DFT results

formula & symmetry & system & theory & result \\
\hline
tetragonal Y4InSe3 & I4/mmm & S-for-Se substitution (site 2 of 2), site fraction 1/15 & r²SCAN & substitutional energy -0.31 eV \\
monoclinic Mg6ZnGa & C2/m & neutral Mg-on-Zn antisite, simulation box of 32 atoms & GGA-PBEsol & density of states N(E) averaged over approximately EF ± 0.4 eV 0.394 states/eV per atom \\